When a defect pair of F on the O site and Ge on the Al site (F$_{\mathrm{O}}$–Ge$_{\mathrm{Al}}$) in corundum (Al$_{2}$O$_{3}$) (charge -1, spin 1/2, about C1 symmetry, nucleus: O with 3 Al at 1.79 to 1.88 Å, 2.65 Å from the atom with the most spin) is calculated with HSE06 (remark: this charge is never the stable one), the principal ¹⁷O hyperfine value (smallest in size) is -32.7 MHz, the principal ¹⁷O hyperfine value (middle in size) is -32.7 MHz, the principal ¹⁷O hyperfine value (largest in size) is -47.3 MHz and the core-polarization part of the isotropic ¹⁷O hyperfine coupling is 3.25 MHz.
We ran CCSD(T)//ωB97X-D3(BJ) on the ionizing electron–TiCl$_{4}$(PH$_{3}$) collision in the gas phase that yields the TiCl$_{4}$ cation, a neutral PH$_{3}$ fragment and 2 free electrons (remark: not checked against measurements; some of this molecule's thresholds have a large triples correction) and found that its thermochemical threshold energy at 0 K is 11.54 eV.